DFT results

compound  symmetry  case  theory  result
α-cristobalite silicon dioxide  P4₁2₁2, tetragonal  Naᵢ center  r²SCAN, against HSE06's band edges  position of the defect's donor level below E_CBM 1.58 eV; trap depth of the deepest defect level, relative to the nearest band edge 1.58 eV
CaMg₈Zn₁₅S₂₄  P1, triclinic  -  r²SCAN  G 26 GPa; elastic modulus (E) 69 GPa
ScRhGe (101)  Pnma, orthorhombic  -  r²SCAN+rVV10  work function 3.6 eV
BaCuSn₃ (131)  Cmmm, orthorhombic  -  RPBE  RPBE-calculated nitrogen adsorption energy ΔE_N* 1.05 eV
CuGa3As2Se2  P-4m2  (114) surface  r²SCAN+rVV10  semilocal ionization energy 4.82 eV; E_vac − E_CBM (semilocal DFT) 4.36 eV
Bi₃Ta₁₂SbO₃₆  Cm, monoclinic  -  r²SCANh  calculated bandgap energy 4.0 eV
Mg2GeSiN4  Pmn21  -  r²SCAN (on a learned potential's structures, which DFT didn't relax again where its forces were small, with any size correction from that potential's own relaxations)  Em (Cu_i, lowest-barrier path) 0.274 eV
Zr₂Pd₂Ag  I4/mmm, tetragonal  -  r²SCAN  magnetization M 0.0 μB per atom